First-principles data

NdGa3 (Pm-3m) was studied in DFT (PBEsol), where its net magnetization equals 0.00 μ_B/atom.
Within DFT (PBEsol), CoFeB (#69) is found to have a net magnetization of 0.97 μ_B/atom.
GdNi5 (P6/mmm) (-1.5% uniaxial strain along [11-20]) was studied in LDA+U, where its net magnetization equals 0.99 μ_B/atom. In the lab, unstrained GdNi5 (CaCu5 type, P6/mmm) shows a saturation moment per atom of 1.02 μB (1.4 K).
Pd2CeSi2 (#139) was studied in PW91, where its net magnetization equals 0.07 μ_B/atom.
CdTm (#221) was studied in DFT (r2SCAN), where its net magnetization equals 0.77 μ_B/atom.
Within WC, TiCrCN (#160) (+2% biaxial strain in the (0001) plane) (remark: not the ground state) is found to have a net magnetization of 0.46 μ_B/atom.
Ni5Pt6Mn (#123) (+2% biaxial strain in the (001) plane) was studied in DFT (PBE), where its net magnetization equals 0.81 μ_B/atom.
Within DFT (r2SCAN), SbVO4 (#109) is found to have a net magnetization of 0.33 μ_B/atom.
Al5Co2Rh5Ti2 (#99) was studied in DFT (PBEsol), where its net magnetization equals 0.02 μ_B/atom.
A sheet of CrNbSe4 (-1.2% biaxial strain in its plane) was studied in DFT (PBEsol), where its net magnetization equals 0.38 μ_B/atom.
AlCo (P-6m2) was studied in LDA (VWN), where its net magnetization equals 0.26 μ_B/atom.
Within DFT (r2SCAN), MnCuO2 (#2) (at 3 GPa) is found to have a net magnetization of 0.00 μ_B/atom.
Li2MnO3 (C2/m) was studied in DFT (LDA) (remark: not the ground state; doubtful: it relaxed to a cell whose proportions differ from the given one's by over 8%), where its net magnetization equals 0.33 μ_B/atom.
Within r2SCAN+rVV10, VPtS2Se2 (C2/m) is found to have a net magnetization of 0.21 μ_B/atom.
VLi2O3 (#9) was studied in DFT (PBE), where its net magnetization equals 0.17 μ_B/atom.
full-Heusler Ni2MnGe (+3% uniaxial strain along [001], other dimensions held) was studied in DFT (PBEsol), where its net magnetization equals 0.98 μ_B/atom.
Within hybrid DFT (HSE06), MnCuTlN2 (#115) is found to have a net magnetization of 0.55 μ_B/atom.
CuCo (#156) (+1% biaxial strain in the (0001) plane) was studied in AM05, where its net magnetization equals 0.81 μ_B/atom.
Within DFT (PBE), a nanosheet of VSe2 (remark: doubtful) is found to have a net magnetization of 0.24 μ_B/atom.
Within rev-vdW-DF2, SnReS2Te2 (#187) is found to have a net magnetization of 0.03 μ_B/atom.
Within DFT (PBE), MnB2 (P6/mmm) (+4.5% shear strain between [11-20] and [0001]) (remark: not the ground state) is found to have a net magnetization of 0.60 μ_B/atom. When unstrained MnB2 (AlB2 type, P6/mmm) is measured, the saturation moment per atom is 0.0633 μB.
Al2AgCo (#123) (spins alternating (001) planes) was studied in DFT (PBEsol), where its net magnetization equals 0.00 μ_B/atom.
KMn2O3 (R-3m) was studied in PBE+U, where its net magnetization equals 1.33 μ_B/atom.
Within DFT (PBE), Fe2EuPAs (#107) (-2.4% uniaxial strain along [100]) is found to have a net magnetization of 1.36 μ_B/atom.